First-principles data

DFT-r2SCAN gives SrThBr6 [#148] (+2% (0001) biaxial strain, out-of-plane dimension fixed) a static relative permittivity of 7.1.

DFT-r2SCAN gives Y3S2 [#166] a density of states within about 0.2 eV of the Fermi energy of 0.854 states/eV per atom.

rVV10 predicts that PtS2Cl6 [#2] (under an applied pressure of 4 GPa) has a computed E_gap of 1.49 eV.

DFT-PBEsol gives chalcopyrite CaGeN2 a D_calc of 4.489 g/cc, an average nearest-neighbour interatomic distance of 2.003 Å, a lattice constant a of 5.416 Å, a lattice parameter c of 7.097 Å and a ⟨dNN⟩ (Ca site, 4-fold coordination) of 2.396 Å. When it is measured, a = 5.426, c = 7.154 Å (chalcopyrite).

MS-PBEl gives MgHfAuZn [#216] a heat of formation of -0.45 eV/atom.

LDA (VWN) predicts that SrPb2Bi [#123] (under biaxial strain of -0.8% in the (110) plane) has a density of states within about 0.2 eV of the Fermi energy of 0.567 states/eV per atom and a mean carrier speed at the Fermi energy of 6.193 10⁵ m/s.

DFT-r2SCAN gives Ca4GeSe5 [#79] a lowest Γ-point phonon frequency excluding acoustic modes (imaginary reported as negative) of 50.88 1/cm.

PET-MAD-S 1.6 (machine-learned potential) predicts that CsCaBN2 [#119] (remark: without LO-TO splitting) has a highest phonon wavenumber at q = 0 (without LO–TO splitting) of 1632 1/cm.

DD-r2SCANH+SOC predicts that BeZn4SeTe4 [#44] (under biaxial strain of -0.75% in the (001) plane) has a computed E_gap of 2.46 eV.

DFT-PBEsol predicts that TiTaVC2 [#5] (remark: doubtful: it relaxed to a cell whose proportions differ from the given one's by over 8%) has a mean atomic volume of 11.8 A^3/atom.

AM05 gives Ag3VTe4 [#215] a lowest Γ-point phonon frequency excluding acoustic modes (imaginary reported as negative) of 37.56 1/cm.

DFT-HSE06 gives Cu2B2S3Se [#5] (under biaxial strain of -1% in the (001) plane) a computed E_gap of 2.55 eV.

DFT-PBEsol gives BaSrZnMoO6 [#216] (remark: without LO-TO splitting) a highest phonon wavenumber at q = 0 (without LO–TO splitting) of 801 1/cm.

HSE06+D3(BJ) gives HfZrTiS6 [#8] (uniaxial strain ∥ [010]: +1.2%) a computed E_gap of 1.32 eV.

PBEsol+SOC gives chromium gallium carbide [#12] a computed E_gap of 0.00 eV. Measurements on Cr2GaC (Cr2AlC type, P63/mmc) find a band gap of 0 eV (a metal, no gap).

DFT-PBEsol gives La2Mn2O3S2 [#139] (remark: not the ground state) a heat of formation of -2.15 eV/atom.